the reaction H2O* + O* → 2 OH* on Pt(111) by harmonic transition-state theory on optB88-vdW//rev-vdW-DF2 (remark: the same calculation in rev-vdW-DF2 missed its lab check on barriers) -> log10 of the forward rate constant in s⁻¹ (200 °C, per site at unit coverages) 5.0, log10 of the forward rate constant in s⁻¹ (300 °C, per site at unit coverages) 6.2, log10 of the forward rate constant in s⁻¹ (400 °C, per site at unit coverages) 7.1
N on O's site in amorphous Ga2O3, at an O site originally bonded to Ga at 1.86 Å, Ga at 1.86 Å, Ga at 1.91 Å, Fermi level at the conduction band minimum, against ½N2 and ½O2 by r²SCAN (remark: a learned potential made the glass; not checked against measurements, and a related check on crystals missed; a single hole may be bound too weakly; one site in one model) -> formation energy (charge 0) 4.89 eV
beta-silicon nitride (P6₃/m, No. 176), Zn_Si center by HSE -> emission width at 300 K (electron capture at charge -1) 0.68 eV
gas-phase reaction CH3NHCHCH2 → CH2CHNH + CH3 by a collision-limit estimate on r2SCAN-D4//PBE0-D3(BJ) with Lindemann falloff (remark: not checked against measurements) -> log10 of an upper bound on the rate constant in s⁻¹ (300 °C, in 100 Pa of N2) -6.2
aqueous reaction Si(OH)2(OSiH3)(CH(CH3)2) + H2O → Si(OH)3(CH(CH3)2) + SiH3(OH), 1 M undissociated species in pure water, implicit solvent only by r2SCAN-D4/SMD//B3LYP-D4 (remark: checked against only a few measurements) -> Gibbs energy of reaction at 25 °C 5.8 kJ/mol
Ta at the coincidence interface of Mo(110) with bcc Ta(110), one solute atom per 0.63 nm², matched at 9:8 surface cells, rotated by 19.5°, Ta strained by 1.1% and 1.1% by r²SCAN (remark: not checked against measurements; an idealized interface, with no sites tried inside the Ta; an atom of the conductor has entered the other material) -> segregation energy from a substitutional site in bulk Mo (negative if bound) (most stable site) 0.08 eV
AbA BcB-stacked WSe₂ bilayer at 0° twist, notation starts at the bottom, capitals mark anions, charge added by symmetric dual gating, carriers thermalized at 300 K, structure kept fixed by rev-vdW-DF2 (remark: not checked against measurements) -> share of the carriers on layer 1 from the bottom with 0.3×10¹³ electrons per cm² 0.58, share of the carriers on layer 2 from the bottom with 0.3×10¹³ electrons per cm² 0.42, share of the carriers on layer 1 from the bottom with 1×10¹³ electrons per cm² 0.58, share of the carriers on layer 2 from the bottom with 1×10¹³ electrons per cm² 0.42, share of the carriers on layer 1 from the bottom with 3×10¹³ electrons per cm² 0.56, share of the carriers on layer 2 from the bottom with 3×10¹³ electrons per cm² 0.44
a free-standing (10-10) film of 3 cation layers cut from wurtzite (P63mc) AlN, bare by HSE06 on r2SCAN+rVV10 geometries (remark: not checked against measurements; it may have no barrier to the lower form; only metastable; the k-mesh can miss a band edge) -> ionisation energy (mean of both faces) 6.37 eV, electron affinity (mean of both faces) 2.54 eV, calculated band gap (counting any surface states) 3.81 eV
bare Ni(100) following sulfur adsorption, 1.0 × 10¹⁴ cm⁻² S added, reaction H2S(g) → S(surface) + H2(g), periodic surface cell, 0.96 nm² in area by RPBE//r2SCAN+rVV10 (remark: r2SCAN+rVV10 missed its lab check) -> mean reaction energy (from zero up to this coverage) -2.28 eV
Cu(CF₃C(O)CC(CF₃)O)* → Cu* + CF₃C(O)CC(CF₃)O* over the Al-terminated θ-CuAl₂ (001) surface by harmonic transition-state theory on rev-vdW-DF2 (remark: this method missed its lab check on barriers; the surface itself rearranges) -> log10 of the backward rate constant in s⁻¹ (300 °C, per site at unit coverages) 6.0
C_S in a penta-PdS₂ single layer without substrate by HSE (remark: such sites, shapes and spins missed their lab check) -> net spin moment (charge 0) 0.0 μB, distance from the C atom to its nearest neighbour, S (charge 0) 1.65 Å, Bader charge of the C atom (charge 0) -0.40 e, net spin moment (charge -1) 1 μB, distance from the C atom to its nearest neighbour, S (charge -1) 1.69 Å, Bader charge of the C atom (charge -1) -0.45 e
zinc blende Ge₀.₅Si₀.₅ (F4̄3m, No. 216), Au_Si center by HSE -> zero phonon line (hole capture at charge -1) 0.61 eV